Computed values

- HfZrN2 in P4/mmm, +2.4% biaxial strain in the (001) plane, other dimensions held: LDA density of states within about 0.2 eV of the Fermi level 0.325 states/eV per atom, mean Fermi velocity 9.748 10⁵ m/s
- CoNiSi₂ in No. 26, (001) plane strained biaxially by -2.4%: PBEsol density of states within about 0.2 eV of the Fermi level 0.355 states/eV per atom, energy relative to the unstrained cell 11.84 meV/atom, mean in-plane stress, positive in tension -6.826 GPa
- ordered Ta₀.₅Nb₀.₅P in No. 25, (010) plane strained biaxially by -1.5%: PBEsol density of states within about 0.2 eV of the Fermi level 0.109 states/eV per atom, energy relative to the unstrained cell 7.608 meV/atom, mean in-plane stress, positive in tension -5.170 GPa
- SnPt2Se6 in P-3m1, +1% biaxial strain in the (0001) plane: rev-vdW-DF2 density of states within about 0.2 eV of the Fermi level 0.184 states/eV per atom, energy relative to the unstrained cell 2.005 meV/atom, mean in-plane stress, positive in tension 1.344 GPa
- RuNiSnSi in Pmn21, +1.6% biaxial strain in the (100) plane: PBE density of states within about 0.2 eV of the Fermi level 0.460 states/eV per atom, mean in-plane stress, positive in tension 1.952 GPa
- AlSbP₂Br₂ in No. 10: PBEsol density of states within about 0.2 eV of the Fermi level 0.238 states/eV per atom
- La₂Rh₂Cd in No. 127: rSCAN density of states within about 0.2 eV of the Fermi level 0.641 states/eV per atom
- Ru₂CuAl₆ in No. 12, shear strain of +1.5% between the [010] and [100] directions: r²SCAN density of states within about 0.2 eV of the Fermi level 0.190 states/eV per atom, energy relative to the unstrained cell 1.339 meV/atom, shear stress 2.089 GPa
- TaWRu₃Co₃ in No. 99, (001) plane strained biaxially by -1.5%: PBEsol+SOC density of states within about 0.2 eV of the Fermi level 0.846 states/eV per atom
- NiCuAl2 in R3m: PBE density of states within about 0.2 eV of the Fermi level 0.461 states/eV per atom, Drude plasma energy (mean over directions) 5.913 eV, Drude plasma energy (in the basal plane) 5.640 eV, Drude plasma energy (along c) 6.424 eV, resistivity times mean free path, ρλ (mean over directions) 10.37 10⁻¹⁶ Ω m², resistivity times mean free path, ρλ (in the basal plane) 10.37 10⁻¹⁶ Ω m²
- AlB2-type scandium diboride, uniaxial [112̄0] strain of -1%: PBEsol density of states within about 0.2 eV of the Fermi level 0.308 states/eV per atom, mean Fermi velocity 6.078 10⁵ m/s, energy relative to the unstrained cell 1.598 meV/atom, uniaxial stress, positive in tension -5.062 GPa
- VS₂ (vanadium disulfide), sheet, uniaxially strained in-plane by +1.5%, normal to a shortest lattice vector: PBEsol (remark: doubtful) density of states within about 0.2 eV of the Fermi level 0.449 states/eV per atom
- NbWAs₂P₂ in No. 8, uniaxial [001] strain of +3%: r²SCAN density of states within about 0.2 eV of the Fermi level 0.438 states/eV per atom, energy relative to the unstrained cell 8.921 meV/atom, uniaxial stress, positive in tension 5.926 GPa
- Y₂Pd₂Pb in No. 127, constrained to the Lu₂Pd₂Pb lattice: PBEsol density of states within about 0.2 eV of the Fermi level 0.561 states/eV per atom
- Hf₆AlBSb in No. 174, constrained to the Ti₆AlBSb lattice: LDA density of states within about 0.2 eV of the Fermi level 0.638 states/eV per atom
- DyPtBi in No. 216: PBE density of states within about 0.2 eV of the Fermi level 2.683 states/eV per atom, mean Fermi velocity 0.571 10⁵ m/s, spin polarisation near the Fermi level -91.56 %, largest spin moment on one atom 4.743 μB